DFT results

| formula | system | functional | remark | result |
|---|---|---|---|---|
| silicon (100)-(2×1) surface with one NH2 group and one hydrogen atom per dimer and the groups lined up on one side of the row | band of the antisymmetric N-H stretch of NH2 bonded to Hf and Si (one mode per cell) at the reacting site after the step N-H* + HfCl4 → N-HfCl3* + HCl, 1.2 nm² cell | rev-vdW-DF2 | not checked against measurements; the product may have lower forms | infrared band strength per cell for out-of-plane polarisation 0.4 km/mol |
| AlN(10-10) passivated with one NH2 group on every outermost Al and one H atom on every outermost N | band of the twist of NH2 bonded to Al and Hf (mixed with the bend of NH bonded to three Al; wag of NH2 bonded to Al and Hf; one mode per cell) at the reacting site after the step N-H* + HfCl4 → N-HfCl3* + HCl, 0.9 nm² cell | HSE06-D3(BJ) | not checked against measurements; the product may have lower forms | infrared band strength per cell for out-of-plane polarisation 24 km/mol |
| α-cristobalite SiO2(101) with 4.9 single silanols per nm² | band of the O-H stretch of OH bonded to Hf (the 2nd highest in wavenumber of 3 such; one mode per cell) at the reacting site before the step Hf-O-H* + SiH3(NiPr2) → Hf-O-SiH3* + HNiPr2 (earlier: HfCl4 binds at O-H and loses Cl as HCl, then H2O replaces the grafted group's Cl with OH, releasing HCl (three times)), 1.6 nm² cell | PBEsol | not checked against measurements; rough, from few k-points | absolute IR intensity A per cell (E ∥ surface, both directions summed) 140 km/mol |
| hydroxylated monoclinic HfO2(-111), with 2.3 terminal OH and 2.3 bridging OH per nm² | band of the Hf-Cl stretch of Cl bonded to Hf (one mode per cell) at the reacting site before the step (O)2HfCl2* + H2O → (O)2HfCl(OH)* + HCl (earlier: HfCl4 binds at O-H and loses Cl as HCl, then the grafted group loses Cl as HCl to another O-H), 1.3 nm² cell | rev-vdW-DF2 | not checked against measurements | infrared band strength per cell for out-of-plane polarisation 8.4 km/mol |
| hydroxylated bixbyite In2O3(111) surface with 3.4 bridging OH/nm² | band of the antisymmetric Hf-Cl stretch of Cl bonded to Hf (mixed with the skeletal bend at In bonded to six O; antisymmetric In-O stretch of OH bonded to three In; the lower in wavenumber of 2 such; one mode per cell) at the reacting site after the step O-H* + HfCl4 → O-HfCl3* + HCl, 1.8 nm² cell | rev-vdW-DF2 | not checked against measurements; noisy force constants; the product may have lower forms; less sure, as it couples to atoms that were held | infrared band strength per cell for out-of-plane polarisation 1.0 km/mol |
| Al(111) with no preadsorbed species | band of the Al-Cl stretch of Cl bonded to Al (one mode per cell) at the reacting site after the step MoOCl4 → MoOCl3* + Cl*, 1.1 nm² cell | r²SCAN+rVV10 | not checked against measurements; the product may have lower forms | infrared band strength per cell for out-of-plane polarisation 8.0 km/mol |
| hydroxyl-covered (0001) face of alpha-Al2O3 with 15.3 bridged OH groups/nm² | band of the symmetric C-H stretch of CH3 bonded to C (2 modes per cell) at the reacting site after the step O-H* + Hf(MeCp)2Me(OMe) → O-Hf(MeCp)2(OMe)* + CH4, 1.4 nm² cell | r²SCAN+rVV10 | not checked against measurements; the product may have lower forms | infrared band strength per cell for out-of-plane polarisation 0.9 km/mol |
| β-Si3N4(0001) covered with NH2 (6.0 nm⁻²) and NH (6.0 nm⁻²) | band of the Si-N stretch of NH2 bonded to Hf and Si (mixed with the motion of the slab's own bonds; one mode per cell) at the reacting site after the step N-H* + Hf(NEtMe)4 → N-Hf(NEtMe)3* + HNEtMe, 1.5 nm² cell | rev-vdW-DF2 | not checked against measurements; the product may have lower forms | infrared band strength per cell for out-of-plane polarisation 39 km/mol |